Formula & Space group & System & Theory & Remark & Result \\
\hline
tetragonal AlRuCoSi & P4mm, no. 99 & - & r2SCAN meta-GGA & the magnetic order is undecided & site magnetic moment (max.) 0.69 μB; μ_0M_s 0.12 T; magnitude of the spin polarisation P at the Fermi energy 23 %; energetic preference for ferromagnetism over the lowest-lying alternative ordering 2 meV per magnetic atom \\
triclinic Mo$_2$Ga$_3$La$_3$O$_{12}$ & P1, no. 1 & - & HSE06 hybrid DFT & - & calculated energy gap 1.3 eV \\
Be2GaPN4 & Pc & - & r2SCAN meta-GGA & - & theoretical density 4.21 g/cm3; energy relative to competing phases 8 meV per atom; cohesion energy 5.16 eV atom⁻¹ \\
tetragonal AlCu$_{17}$P$_9$(301) & I$\bar{4}$m2, no. 119 & slab: large & r2SCAN meta-GGA & - & adsorption energy of H$_2$O calculated with the r²SCAN functional -0.97 eV; adsorption energy of NH$_3$ calculated with the r²SCAN functional -1.43 eV; E$_{ads}$(H$_2$O) − E$_{ads}$(NH$_3$) (r2SCAN) 0.46 eV \\
Sc4SbSe2 & Cmcm & - & r2SCAN meta-GGA & - & V/N 22 Å3/atom \\
antifluorite K$_2$O & - & - & TDDFT on the F centre (PBE0, in an embedded cluster) & - & TDDFT mean energy of the F-centre absorption band 2.61 eV; F-centre excitation energy (lowest band component, TD-DFT) 2.61 eV; energy splitting ΔE of the F center's optical absorption band in TDDFT 0.00 eV \\
triclinic Na$_3$LiC$_4$O$_8$ & P$\bar{1}$, no. 2 & - & r²SCAN+rVV10 & - & energy of the self-trapped hole level above the valence band maximum 3.31 eV; self-trapping energy of the hole polaron 1.32 eV \\
Sr3Lu2Si3O12 & Ia-3d & (211) surface & r²SCAN+rVV10 & may be polar & E$_{surf}$ 2.0 J m-2 \\
ringwoodite (Mg$_2$SiO$_4$) & - & - & TASK & - & calculated direct–fundamental bandgap difference (TASK) 0.00 eV \\
Cd3TeSe2 & P3m1 & (11-20) surface & r²SCAN+rVV10 & - & ionization potential 5.7 eV \\
triclinic Nb$_7$InNa$_{26}$O$_{32}$ & P1, no. 1 & - & r2SCAN meta-GGA & - & magnetic moment 0.0 μ_B/atom \\
tetragonal Hg$_8$Mg$_2$SeS$_9$ & P$\bar{4}$, no. 81 & - & r2SCAN meta-GGA & - & r2SCAN high-frequency relative permittivity 7.97 \\
rhombohedral VAl$_7$O$_{12}$ & R3, no. 146 & - & r²SCAN+U & - & V/N 9 Å3/atom \\
trigonal Al$_2$Ta$_4$C$_3$(01$\bar{1}$2) & P$\bar{3}$m1, no. 164 & - & r2SCAN meta-GGA & - & E$_{vac}$ − E$_F$ 3.8 eV \\
triclinic (C$_{16}$H$_{17}$ONSe)(C$_{16}$H$_{17}$O$_2$N) & P1, no. 1 & - & r²SCAN+D4 & - & bulk modulus 9 GPa \\
LiGdHg16Be2Se20 & P1 & - & HSE06 hybrid DFT & - & calculated energy gap 0.7 eV \\